Calculated properties

bare Si(100), with buckled dimers (p(2×2)), surface Si atom (bonded to 3 Si, and to S of the adsorbate; 0.5 Å below the adsorbate-free surface's top heavy atom) beside intact adsorbed BuSH, coverage 0.85 per nm² / r²SCAN+rVV10 / shortest bond length Si-Si: 2.36 Å / longest bond length Si-Si: 2.42 Å / bond length Si-S (to the adsorbate): 2.32 Å